orthorhombic RbOH·H2O (Cmc21)
functional: AFQMC on cohesion (against r2SCAN)
cohesive energy correction ΔE_coh from AFQMC: 0.01 eV per atom

monoclinic Cs3InH6 (C2/m)
functional: AFQMC on cohesion (against r2SCAN)
cohesive energy correction ΔE_coh from AFQMC: 0.02 eV per atom

orthorhombic Li2PO2N (Cmc21)
functional: AFQMC on cohesion (against r2SCAN)
cohesive energy correction ΔE_coh from AFQMC: 0.04 eV per atom

cubic Sr3CaO4 (Pm-3m)
functional: AFQMC on cohesion (against r2SCAN+rVV10)
cohesive energy correction ΔE_coh from AFQMC: -0.23 eV per atom

monoclinic Li4Ca3Si2N6 (C2/m)
functional: AFQMC on cohesion (against r2SCAN)
cohesive energy correction ΔE_coh from AFQMC: -0.02 eV per atom

monoclinic Sb2O5 (antimonic oxide) (C2/c)
functional: AFQMC on cohesion (against r2SCAN)
cohesive energy correction ΔE_coh from AFQMC: -0.04 eV per atom

NaCl-type silver monoiodide
functional: AFQMC on cohesion (against r2SCAN+rVV10)
cohesive energy correction ΔE_coh from AFQMC: -0.11 eV per atom

LiAgF4 (C2/m)
functional: AFQMC on cohesion (against r2SCAN)
cohesive energy correction ΔE_coh from AFQMC: -0.17 eV per atom

trigonal PbMg(TeO3)2 (P-3m1)
functional: AFQMC on cohesion (against r2SCAN)
cohesive energy correction ΔE_coh from AFQMC: 0.00 eV per atom

CaMg2N2 (P-3m1)
functional: AFQMC on cohesion (against r2SCAN)
cohesive energy correction ΔE_coh from AFQMC: -0.11 eV per atom

cubic BN (boron nitride) (F-43m)
functional: AFQMC on cohesion (against r2SCAN)
cohesive energy correction ΔE_coh from AFQMC: -0.02 eV per atom

2H-aluminium nitride
functional: AFQMC on cohesion (against r2SCAN)
cohesive energy correction ΔE_coh from AFQMC: 0.02 eV per atom

Ca4P2O (I4/mmm)
functional: AFQMC on cohesion (against r2SCAN)
cohesive energy correction ΔE_coh from AFQMC: -0.20 eV per atom

tetragonal SrSnN2 (I-42d)
functional: AFQMC on cohesion (against r2SCAN)
cohesive energy correction ΔE_coh from AFQMC: 0.04 eV per atom

SbAs7 (P1)
functional: AFQMC on cohesion (against r2SCAN)
cohesive energy correction ΔE_coh from AFQMC: 0.09 eV per atom

CsRbO (P2/m)
functional: AFQMC on cohesion (against r2SCAN)
cohesive energy correction ΔE_coh from AFQMC: 0.01 eV per atom

zabuyelite (Li2CO3) (C2/c)
functional: AFQMC on cohesion (against r2SCAN)
cohesive energy correction ΔE_coh from AFQMC: -0.01 eV per atom

tetragonal AlSbO4 (aluminium antimonate) (I41md)
functional: AFQMC on cohesion (against r2SCAN)
cohesive energy correction ΔE_coh from AFQMC: 0.00 eV per atom

magnesium metagermanate ilmenite
functional: AFQMC on cohesion (against r2SCAN)
cohesive energy correction ΔE_coh from AFQMC: 0.01 eV per atom

tetragonal LiBO2 (lithium metaborate) (I-42d)
functional: AFQMC on cohesion (against r2SCAN)
cohesive energy correction ΔE_coh from AFQMC: 0.00 eV per atom